{"compound": "MgCl₂ surface with (101̄4) orientation", "system": "reaction Mg* + 2 Cl* + CF3COOH(g) → Mg vacancy + MgCl(CF3COO)(g) + HCl(g) at a top Mg atom (originally bonded to 5 Cl), 1.56 nm^2 surface supercell", "method": "rev-vdW-DF2//r²SCAN+rVV10", "remark": "r2SCAN+rVV10 missed its lab check on which materials etch", "overall reaction energy per atom removed [eV]": 2.84}
{"compound": "TiC", "space_group": "Fm-3m", "system": "B migration by the interstitial mechanism", "method": "r²SCAN+rVV10 on rescaled r²SCAN geometries", "remark": "not checked against measurements", "migration barrier for diffusion in three dimensions (without zero-point energy) [eV]": 1.33, "migration barrier for diffusion in three dimensions (with zero-point energy from r2SCAN) [eV]": 1.33}
{"compound": "bare molybdenum(110)", "system": "reaction CHO2* → CHO* + O* at a full inhibitor layer of HCOOH (bound by HCOOH → CHO2* + ½ H2; 7.2 per nm²), simulation cell cross-section 1.54 nm²", "method": "transition-state theory on r²SCAN+rVV10", "remark": "this method missed its lab check on layers' densities and losses; the product can fall back, so it assumes a further step that takes 1 s; the products may lie far above their lowest places; with estimated vibrations", "log10 of the net rate per site in s⁻¹, ignoring competing reactions (150 °C)": -18.4, "log10 of the net rate per site in s⁻¹, ignoring competing reactions (250 °C)": -14.9, "log10 of the net rate per site in s⁻¹, ignoring competing reactions (350 °C)": -12.6, "log10 of the net rate per site in s⁻¹, ignoring competing reactions (450 °C)": -10.9}
{"compound": "aqueous half-reaction [TeO2(OH)4]²⁻ + 2 H⁺ + 2 e⁻ ⇌ [TeO2(OH)2]²⁻ + 2 H2O", "method": "ωB97M-V/SMD//B3LYP-D4 with 12 explicit outer waters plus a DLPNO-CCSD(T) correction found without them", "remark": "the method's mean absolute error on like measurements is 0.09 V", "standard reduction potential vs SHE [V]": 0.90}
{"compound": "gas-phase reaction SiF3(dmp) → SiF3 + dmp", "system": "dmp: 3-dimethylaminopropyl", "method": "PBE0-D3(BJ)", "Si-C distance to the leaving ligand in the reactant [Å]": 1.869, "Si-N distance to the leaving ligand in the reactant [Å]": 2.266, "total Wiberg-Mayer bond order to the leaving ligand": 1.08, "Bader charge on the leaving ligand in the reactant [e]": -0.59, "electronic dissociation energy to unrelaxed fragments [kJ/mol]": 510}
{"compound": "rock-salt TiN", "space_group": "Fm-3m", "system": "Ta on Ti's site next to a vacancy of Ti, in the lowest form on its migration path", "method": "RPBE", "remark": "not checked against measurements", "relaxation volume [Å³]": -0.6}
{"compound": "near-interface Si dangling-bond defect backed by one N and two C at nitrided SiO2 on 4H-SiC(11-20)", "system": "0.6 Å into the 4H-SiC from interface 1, total charge 0, reaction: Si• + HF → Si-F + H", "method": "LC-ωPBE", "remark": "one path at one site in one model; the products have a lower arrangement; not checked against measurements", "energy of the final state relative to the neutral dangling bond alone and HF in the gas [eV]": -0.25}
{"compound": "dissociative electron capture by gaseous CrF₅ to give CrF₄ + F⁻", "method": "ωB97M-V//ωB97X-D3(BJ)", "remark": "not checked against measurements", "thermochemical threshold energy at 0 K [eV]": -2.36}
{"compound": "CH₃ adsorbate on Ru(0001) precovered with ethylcyclopentadienyl at an areal density of 1.3 nm⁻²", "system": "cell cross-section 1.59 nm^2", "method": "rev-vdW-DF2", "remark": "this method missed its lab check on clean surfaces; the clean surface's cell may differ in width", "change in adsorption energy from the clean surface (positive if weaker) [eV]": 0.16}
{"compound": "gaseous GaCl2(NH3)", "system": "name: amminedichlorogallium", "method": "binary-encounter-Bethe (BEB) theory on Hartree-Fock orbitals with an ωB97M-V threshold", "remark": "not checked against measurements", "electron-impact ionization rate coefficient (Maxwellian electrons, kT = 2 eV) [m³/s]": 4.5e-16, "electron-impact ionization rate coefficient (Maxwellian electrons, kT = 3 eV) [m³/s]": 3.2e-15, "electron-impact ionization rate coefficient (Maxwellian electrons, kT = 5 eV) [m³/s]": 1.9e-14, "electron-impact ionization rate coefficient (Maxwellian electrons, kT = 10 eV) [m³/s]": 9.1e-14}
{"compound": "amorphous In-Ga-Zn-O (In:Ga:Zn = 2:1:3)", "system": "Zn atom (bonded to 4 O; to 3 O without the defect; 2.99 Å from the defect) at an O vacancy holding one H (charge +1; as H on metal; the missing O was bonded to 2 In, 1 Ga and 1 Zn; nearest metals In at 2.1 Å, In at 2.3 Å, Ga at 2.3 Å, Zn at 3.0 Å and Zn at 3.4 Å)", "method": "HSE06 on r²SCAN geometries", "remark": "such values missed their lab check; a learned potential made the glass", "quadrupole coupling C_Q of ⁶⁷Zn [MHz]": -30.4}
{"compound": "bare α-Al2O3(0001)", "system": "surface Al atom (bonded to 5 O; 1.5 Å below the adsorbate-free surface's top heavy atom) beside reacted SiI4 (split into I3Si (on Al and O) and I (on Al)), coverage 0.73 per nm²", "method": "HSE06 ΔSCF on r²SCAN+rVV10 geometries", "remark": "its lab check passed, but had no case like this; its calibration, in a metal, may not carry over; other products may be lower", "core-level Al 2p3/2 binding energy (from the vacuum level of the adsorbate-free surface, calibrated to one measured line) [eV]": 78.98}